DFT results

crystal, space group, system, theory, remark, result
ordered Ga0.375Al0.625N, "Pm, monoclinic", "Pm chemical order, 58% hetero-pairs", DFT-r2SCAN, -, total energy minus that of the Pm configuration in which 50% of pairs are unlike -3.100 meV/atom
intermetallic Sc4ZnCuGa2, "P4/mmm, tetragonal", -, DFT-PBEsol, -, formation enthalpy -0.51 eV/atom
zirconium molybdenum nitride (Zr4MoN4), "I4/m, tetragonal", "biaxial ε_∥ = -1.5%, (001) plane", MS-PBEl, -, calculated band gap 0.00 eV
Pt3Ir2Co5, P3m1, +1.5% biaxial strain in the (0001) plane, DFT-PBEsol, doubtful, ΔE vs. the undeformed cell 8.693 meV/atom